DFT results

Q: What does r2SCAN give for NdMg12 [I4/mmm]?
A: The free-carrier plasma frequency is 4.27 eV, the vF,rms is 7.02 ×10⁵ m/s, the ρλ is 20.4 ×10⁻¹⁶ Ω m², the min. plasma freq. is 3.58 eV, the plasma frequency along the direction where it is highest is 5.40 eV and the ρλ along the most favorable axis is 13.8 ×10⁻¹⁶ Ω m².

Task: estimate the r2SCAN result for Gd2YMg3Rh2Cu [Amm2, #38].
Answer: free-carrier plasma frequency 3.37 eV, vF,rms 3.84 ×10⁵ m/s, ρλ 18.4 ×10⁻¹⁶ Ω m², min. plasma freq. 2.79 eV, plasma frequency along the direction where it is highest 4.08 eV and ρλ along the most favorable axis 12.2 ×10⁻¹⁶ Ω m²

Task: estimate the r2SCAN result for La2Rh4Sn3Sb [P-4m2, #115].
Answer: free-carrier plasma frequency 3.62 eV, vF,rms 4.52 ×10⁵ m/s, ρλ 17.7 ×10⁻¹⁶ Ω m², min. plasma freq. 2.41 eV, plasma frequency along the direction where it is highest 4.10 eV and ρλ along the most favorable axis 13.6 ×10⁻¹⁶ Ω m²

Q: What does r2SCAN give for HfAuAl2 [P4/mmm, #123]?
A: The free-carrier plasma frequency is 5.54 eV, the vF,rms is 7.54 ×10⁵ m/s, the ρλ is 12.7 ×10⁻¹⁶ Ω m², the min. plasma freq. is 5.35 eV, the plasma frequency along the direction where it is highest is 5.91 eV and the ρλ along the most favorable axis is 11.0 ×10⁻¹⁶ Ω m².

Task: estimate the r2SCAN result for RbAu2In2 [C2/m].
Answer: free-carrier plasma frequency 4.52 eV, vF,rms 8.13 ×10⁵ m/s, ρλ 21.0 ×10⁻¹⁶ Ω m², min. plasma freq. 3.71 eV, plasma frequency along the direction where it is highest 4.91 eV and ρλ along the most favorable axis 18.3 ×10⁻¹⁶ Ω m²

Task: estimate the r2SCAN result for FeRh5Al6 [Immm].
Answer: free-carrier plasma frequency 3.93 eV, vF,rms 7.09 ×10⁵ m/s, ρλ 26.0 ×10⁻¹⁶ Ω m², min. plasma freq. 3.93 eV, plasma frequency along the direction where it is highest 3.94 eV and ρλ along the most favorable axis 25.2 ×10⁻¹⁶ Ω m²

Task: estimate the r2SCAN result for Ni7Pt5 [C2/m, #12].
Answer: free-carrier plasma frequency 5.19 eV, vF,rms 4.05 ×10⁵ m/s, ρλ 9.39 ×10⁻¹⁶ Ω m², min. plasma freq. 4.11 eV, plasma frequency along the direction where it is highest 6.38 eV and ρλ along the most favorable axis 6.16 ×10⁻¹⁶ Ω m²

Q: What does r2SCAN give for Ba2Zn3In4Ge [P-4m2, #115]?
A: The free-carrier plasma frequency is 3.83 eV, the vF,rms is 6.42 ×10⁵ m/s, the ρλ is 23.5 ×10⁻¹⁶ Ω m², the min. plasma freq. is 2.24 eV, the plasma frequency along the direction where it is highest is 4.41 eV and the ρλ along the most favorable axis is 18.1 ×10⁻¹⁶ Ω m².

Q: What does r2SCAN give for Zr2CuAuGa2 [P3m1, #156]?
A: The free-carrier plasma frequency is 2.33 eV, the vF,rms is 3.53 ×10⁵ m/s, the ρλ is 37.9 ×10⁻¹⁶ Ω m², the min. plasma freq. is 1.86 eV, the plasma frequency along the direction where it is highest is 2.53 eV and the ρλ along the most favorable axis is 35.0 ×10⁻¹⁶ Ω m².

Q: What does r2SCAN give for Y3IrAl3Sn2 [P-62m, #189]?
A: The free-carrier plasma frequency is 2.99 eV, the vF,rms is 5.57 ×10⁵ m/s, the ρλ is 31.5 ×10⁻¹⁶ Ω m², the min. plasma freq. is 2.88 eV, the plasma frequency along the direction where it is highest is 3.18 eV and the ρλ along the most favorable axis is 24.8 ×10⁻¹⁶ Ω m².

Q: What does r2SCAN give for Fe4Ni7Cu [P-1, #2]?
A: The free-carrier plasma frequency is 5.90 eV, the vF,rms is 4.55 ×10⁵ m/s, the ρλ is 10.1 ×10⁻¹⁶ Ω m², the min. plasma freq. is 5.79 eV, the plasma frequency along the direction where it is highest is 5.97 eV and the ρλ along the most favorable axis is 9.11 ×10⁻¹⁶ Ω m².

Task: estimate the r2SCAN result for Sc4NiPt2 [R-3m, #166].
Answer: free-carrier plasma frequency 3.47 eV, vF,rms 4.05 ×10⁵ m/s, ρλ 17.5 ×10⁻¹⁶ Ω m², min. plasma freq. 3.20 eV, plasma frequency along the direction where it is highest 3.59 eV and ρλ along the most favorable axis 16.3 ×10⁻¹⁶ Ω m²